{"formula": "Pb2ZrTiO6", "sg": "R3m", "case": "Li on Zr's site", "xc": "r2SCAN", "Bader charge of the Li atom (defect charge -1) [e]": 0.90, "Bader charge of the Li atom (defect charge -3) [e]": 0.90}
{"formula": "cristobalite-like GeSe2", "sg": "I-42d", "case": "point defect Li_{i}", "xc": "r2SCAN+rVV10", "remark": "this charge state isn't settled", "Bader charge of the Li atom (defect charge -1) [e]": 0.88}
{"formula": "orthorhombic MgZnO2", "sg": "Pmc2_1", "case": "point defect Li_{Zn}, ordered alloy", "xc": "r2SCAN", "Bader charge of the Li atom (defect charge -1) [e]": 0.89}